Simulation summary

At the DFT (LDA) level, AgBrCl in P21/m, no. 11 (remark: doubtful: it relaxed to a cell whose proportions differ from the given one's by over 8%) shows a volume of 22.3 A^3/atom. According to DFT-PBEsol, Fe2Re2ScTi in Imm2, no. 44 (remark: doubtful: the cell and its end members may not have kept one structure) has an enthalpy of mixing ΔH_mix from the F-43m end members ScTiFe4 and ScTiRe4 of 26.34 meV/atom. At the rVV10 level, MoSnTe6W in Cm, no. 8 shows a volume of 29.3 A^3/atom. At the SevenNet-0 (machine-learned potential) level, NaRbBi2Se4 in C2 shows a lowest optical-branch frequency at the BZ center (negative for an imaginary mode) of -28.65 1/cm. According to rVV10, GeS4Sb2 in R-3m, no. 166 ((0001) plane strained biaxially by -1%) has a strain energy per atom of 1.607 meV/atom and a ⟨σ∥⟩ (tension positive) of -1.091 GPa. According to DFT-r2SCAN, BIn3N3P in P3m1, no. 156 (+2% biaxial strain parallel to (11-20), zero out-of-plane strain) has a mean nearest-neighbour (NN) spacing of 2.013 Å, a minimum first-shell distance around In of 2.168 Å and a first-shell In bond distance (max.) of 2.181 Å. According to vdW-DF3-opt2, BaSn2 in Pnma, no. 62 (remark: doubtful: it includes the strain energy of another functional's geometry) has a formation energy per atom of -0.62 eV per atom. At the revPBE0+SOC level, Ge3N8PbSi2 in R3m, no. 160 shows a theoretical smallest direct gap of 3.736 eV.